Simulation summary

When 2H-BaNiO3 in P63/mmc is calculated with MN15-L, the m_h* (harmonic average over directions) is 2.253 m_0. We ran DFT (r2SCAN) on LuYO3 in Pnma, orthorhombic (biaxial ε_∥ = +1.5%, (100) plane) and found that its m_h* (harmonic average over directions) is 1.007 m_0, its strain energy E_s is 4.365 meV/atom and its ⟨σ_∥⟩ (tension positive) is 3.851 GPa. When Sn2Ir2SeS in Pc, monoclinic (biaxial ε_∥ = +1.2%, (010) plane) is calculated with r²SCAN+rVV10+SOC, the m_h* (harmonic average over directions) is 0.265 m_0. We ran WC on AgAuCaO2 in C2/c and found that its m_h* (harmonic average over directions) is 0.871 m_0. When ScSiNO2 in Imma, orthorhombic is calculated with TM, the m_h* (harmonic average over directions) is 0.581 m_0. We ran DFT (r2SCAN) on beta-zinc pyrovanadate in C2/m, monoclinic (under +5.4% shear between [010] and [100]) (remark: doubtful) and found that its m_h* (harmonic average over directions) is 2.393 m_0. We ran r²SCAN+D4 on C22H14N2O2S in C2/c (+1.6% biaxial strain in the (100) plane) (remark: doubtful) and found that its m_h* (harmonic average over directions) is 6.770 m_0. We ran DFT (r2SCAN) on LuYSrF8 in C2/m, monoclinic (remark: doubtful) and found that its m_h* (harmonic average over directions) is 7.079 m_0. When AlIn4P3SbAs in Cc, monoclinic (P1-type order, 100% pairs of dissimilar atoms) is calculated with DFT (PBEsol), the m_h* (harmonic average over directions) is 0.087 m_0 and the relative energy vs. Cm ordering is 0.260 meV/atom. We ran GLLB-SC on KAsHf2O6 in Amm2, orthorhombic (remark: doubtful) and found that its m_h* (harmonic average over directions) is 2.587 m_0. We ran DFT (r2SCAN) on In2S3 (indium sulfide) in R-3c, rhombohedral (+1.5% [0001] uniaxial strain, lateral dimensions fixed) and found that its m_h* (harmonic average over directions) is 0.708 m_0, its strain energy E_s is 1.841 meV/atom and its uniaxial stress σ (positive in tension) is 1.802 GPa. We ran hybrid DFT (HSE06) on 6H-zinc sulfide (uniaxial strain ε = -3% along [11-20]) and found that its m_h* (harmonic average over directions) is 0.472 m_0. As measured, unstrained ZnS (wurtzite, P63mc) has a hole mass of 0.6 m_e. When ordered Hf0.25Ti0.75O2 in Immm, orthorhombic (uniaxial strain ε = -0.8% along [100]) is calculated with DFT (r2SCAN), the m_h* (harmonic average over directions) is 2.509 m_0, the strain energy E_s is 0.894 meV/atom and the uniaxial stress σ (positive in tension) is -3.292 GPa. We ran DFT (PBEsol) on Hg4CdZnSe2Te4 in C2, monoclinic (remark: doubtful: it relaxed to a cell whose proportions differ from the given one's by over 8%) and found that its m_h* (harmonic average over directions) is 0.508 m_0. When KCdCO3H in P-6m2, hexagonal is calculated with DFT (r2SCAN) (remark: doubtful), the m_h* (harmonic average over directions) is 4.051 m_0. When Ag3TlTiS4 in P-43m is calculated with WC, the m_h* (harmonic average over directions) is 0.724 m_0. We ran r²SCAN+D3(BJ) on double perovskite NbLa2LiO6 (remark: doubtful) and found that its m_h* (harmonic average over directions) is 2.403 m_0. We ran r²SCAN+rVV10 on NiLaO6Br in P312, trigonal (remark: not the ground state; doubtful) and found that its m_h* (harmonic average over directions) is 4.051 m_0. We ran r²SCAN+D3(BJ) on AlIn2TeSe2 in Cm, monoclinic (-3% biaxial strain in (001), no Poisson relaxation) and found that its m_h* (harmonic average over directions) is 0.333 m_0, its strain energy E_s is 17.35 meV/atom and its ⟨σ_∥⟩ (tension positive) is -3.251 GPa. When RbSO4F in P-1, triclinic is calculated with PBEsol+D3 (remark: doubtful), the m_h* (harmonic average over directions) is 6.830 m_0. We ran DFT (PBEsol) on MnBaAs2O8 in C2/m, monoclinic (remark: doubtful) and found that its m_h* (harmonic average over directions) is 2.523 m_0. When Mg2GeS4 in P-3m1, trigonal is calculated with TASK, the m_h* (harmonic average over directions) is 2.409 m_0. We ran SG4 on TlAgNa2F6 in R3, rhombohedral (at p = 2.5 GPa) (remark: doubtful) and found that its m_h* (harmonic average over directions) is 7.646 m_0. When ordered Ge0.75Si0.25C in P-6m2, hexagonal (uniaxial strain ε = +2% along [11-20]) is calculated with r²SCAN+rVV10, the m_h* (harmonic average over directions) is 0.651 m_0, the strain energy E_s is 7.965 meV/atom and the uniaxial stress σ (positive in tension) is 8.477 GPa.